- gaseous SnFBr, name: bromofluorotin: B2GP-PLYP-D3(BJ)//ωB97X-D3(BJ) (remark: not checked against measurements) IE_v 10.26 eV, adiabatic ionization energy (AIE) 10.13 eV, vertical electron affinity 1.18 eV, adiabatic electron affinity (EA_a) 1.39 eV, vertical detachment energy (VDE) of the anion 1.51 eV
- gaseous Et2S, name: diethyl sulfide: B2GP-PLYP-D3(BJ)//ωB97X-D3(BJ) IE_v 8.39 eV, adiabatic ionization energy (AIE) 8.26 eV
- gaseous Mo(allyl)3, name: tris(allyl)molybdenum: PBE0-D3(BJ)//ωB97X-D3(BJ) (remark: not checked against measurements) IE_v 6.86 eV, vertical electron affinity 0.98 eV, adiabatic electron affinity (EA_a) 1.29 eV, vertical detachment energy (VDE) of the anion 1.75 eV
- gaseous MoO2Br2, name: dibromodioxomolybdenum: CCSD(T)//ωB97X-D3(BJ) (remark: not checked against measurements) IE_v 11.17 eV, adiabatic ionization energy (AIE) 11.03 eV, vertical electron affinity 2.00 eV, adiabatic electron affinity (EA_a) 2.68 eV, vertical detachment energy (VDE) of the anion 2.99 eV
- gaseous SnH2(NHMe2), name: (dimethylamine)dihydridotin: CCSD(T)//ωB97X-D3(BJ) (remark: not checked against measurements) IE_v 7.64 eV, adiabatic ionization energy (AIE) 7.13 eV, adiabatic electron affinity for forming the anion as weakly bound fragments 0.42 eV, VDE (anion optimizes to a loose complex of fragments) 1.43 eV
- gaseous CFI, name: fluoroiodomethylene: CCSD(T)//ωB97X-D3(BJ) IE_v 9.80 eV, adiabatic ionization energy (AIE) 9.31 eV
- gaseous TaF2Cl2, name: dichlorodifluorotantalum: ωB97M-V//ωB97X-D3(BJ) (remark: not checked against measurements) IE_v 8.34 eV, adiabatic ionization energy (AIE) 7.45 eV, vertical electron affinity 1.01 eV, adiabatic electron affinity (EA_a) 2.02 eV, vertical detachment energy (VDE) of the anion 2.85 eV
- gaseous Me2O, name: dimethyl ether: CCSD(T)//ωB97X-D3(BJ) IE_v 10.20 eV, adiabatic ionization energy (AIE) 9.92 eV
- gaseous PdO, name: palladium monoxide: CCSD(T)//ωB97X-D3(BJ) (remark: not checked against measurements) IE_v 8.86 eV, adiabatic ionization energy (AIE) 8.80 eV, vertical electron affinity 1.82 eV, adiabatic electron affinity (EA_a) 1.83 eV, vertical detachment energy (VDE) of the anion 1.82 eV
- gaseous CrF5, name: chromium pentafluoride: r²SCAN-D4//ωB97X-D3(BJ) (remark: not checked against measurements) IE_v 12.00 eV, vertical electron affinity 4.24 eV, adiabatic electron affinity (EA_a) 4.80 eV, vertical detachment energy (VDE) of the anion 5.09 eV
- gaseous TiCl3(OCH2CF3), name: trichloro(2,2,2-trifluoroethoxo)titanium: r²SCAN-D4//ωB97X-D3(BJ) (remark: not checked against measurements) IE_v 10.73 eV, adiabatic IE with rearrangement upon ionization 10.45 eV, vertical electron affinity 1.39 eV, adiabatic electron affinity (EA_a) 2.21 eV, vertical detachment energy (VDE) of the anion 2.70 eV
- gaseous BH2(OMe), name: methoxyborane: r²SCAN-D4//ωB97X-D3(BJ) (remark: not checked against measurements) IE_v 10.96 eV, adiabatic ionization energy (AIE) 9.92 eV
- gaseous ScEtCl2, name: dichloro(ethyl)scandium: B2GP-PLYP-D3(BJ)//ωB97X-D3(BJ) (remark: not checked against measurements) IE_v 9.28 eV, adiabatic ionization energy (AIE) 8.41 eV, vertical electron affinity 0.63 eV, adiabatic electron affinity (rearranged anion) 1.11 eV, anion vertical detachment energy (after anion rearrangement) 1.51 eV
- gaseous HfF(NMe2), name: (dimethylamido)fluorohafnium: B2GP-PLYP-D3(BJ)//ωB97X-D3(BJ) (remark: not checked against measurements) IE_v 6.66 eV, adiabatic ionization energy (AIE) 6.45 eV, vertical electron affinity 0.19 eV, adiabatic electron affinity (EA_a) 0.32 eV, vertical detachment energy (VDE) of the anion 0.44 eV
- gaseous Y(SH)2, name: bis(sulfanyl)yttrium: B2GP-PLYP-D3(BJ)//ωB97X-D3(BJ) (remark: not checked against measurements) IE_v 6.41 eV, adiabatic ionization energy (AIE) 6.21 eV, vertical electron affinity 1.35 eV, adiabatic electron affinity (EA_a) 1.48 eV, vertical detachment energy (VDE) of the anion 1.51 eV
- gaseous RhH(OAc)2, name: bis(acetato)hydridorhodium: r²SCAN-D4//ωB97X-D3(BJ) (remark: not checked against measurements) IE_v 8.66 eV, adiabatic ionization energy (AIE) 8.44 eV, vertical electron affinity 0.17 eV, adiabatic electron affinity (EA_a) 1.41 eV, vertical detachment energy (VDE) of the anion 3.12 eV